Simulation summary

crystal	symmetry	case	method	result	observed
antifluorite K2Se	Fm-3m, cubic	-	PW91	theoretical E_g 2.3 eV	-
ScInN2	P4/mmm, tetragonal	+1.8% shear deformation between [001] and [110]	PET-OMAD-S (machine-learned potential)	E_strain 1.485 meV per atom; shearing stress 2.179 GPa	-
InGaSb2	P4/mmm, tetragonal	-	DFT-PBE	bulk elastic modulus 50 GPa	-
zinc-blende GaAs	F-43m	-1.5% biaxial strain in the (001) plane	HSE06@PBE	theoretical E_g 1.3 eV	unstrained GaAs (F-43m): band gap 1.43 eV (bulk)